{"compound": "hexagonal RbCsSc2Se4", "space_group": "P-6m2", "method": "r2SCAN meta-GGA", "cell parameter a [Å]": 4.029, "c lattice constant [Å]": 16.15, "density [g cm⁻³]": 4.565, "avg. NN distance r_NN [Å]": 2.930}
{"compound": "Mg2Sn4Te2SSe3", "space_group": "Cm", "method": "HSEsol", "remark": "doubtful: the k-points may have missed a band edge, or a crossing of bands", "calculated lowest direct bandgap [eV]": 0.262}
{"compound": "orthorhombic Cu2GeS2Te", "space_group": "Imm2", "method": "r2SCAN-L", "volume per atom [Å³ per atom]": 21}
{"compound": "cubic CaLaCuGa", "space_group": "F-43m", "method": "vdW-DF-C09", "density of states N(E) averaged over approximately E_F ± 0.2 eV [states/eV per atom]": 0.655, "Fermi velocity averaged over the Fermi surface [10⁵ m/s]": 4.594, "G_H [GPa]": 28.94, "Hill-averaged Young's modulus [GPa]": 74.31, "elastic stiffness coefficient c11 [GPa]": 82.58, "elastic stiffness coefficient c12 [GPa]": 44.65}